In2B2P3Sb (space group R3m) was studied in PET-MAD-S 1.6 (machine-learned potential), where its formation energy equals 0.03 eV per atom. Within PET-OMAD-S (machine-learned potential), W4RhAl5 (space group P4/m) is found to have a formation energy of -0.06 eV per atom. Within PBEsol, Ti4Co2Al3Ga3 (space group I4/mmm) is found to have a formation energy of -0.47 eV per atom. Within HSE06, Co₄HfSc (space group #216) (remark: doubtful: it includes the strain energy of another functional's geometry) is found to have a formation energy of 0.23 eV per atom. Within HSE06, Al₃NiAg₂Ti₂Hf (space group #38) is found to have a formation energy of -0.29 eV per atom. AlCu₂Ba (space group #166) was studied in PET-MAD-S 1.6 (machine-learned potential), where its formation energy equals -0.22 eV per atom. In3GaSb4 (space group R-3m) was studied in r2SCAN, where its formation energy equals -0.01 eV per atom. Ti₃S (space group #167) was studied in PBEsol, where its formation energy equals -0.68 eV per atom. Within PBEsol, Hg₂CdZnSeS₂Te (space group #6) is found to have a formation energy of -0.36 eV per atom. Within SCAN+rVV10, Sn₂HfS₂Se₄ (space group #156) (remark: doubtful: it includes the strain energy of another functional's geometry) is found to have a formation energy of -0.80 eV per atom. Within LDA, BaSe₃ (space group #12) is found to have a formation energy of -1.10 eV per atom. Within PBEsol, SnSiGe₂ (space group #31) is found to have a formation energy of 0.07 eV per atom.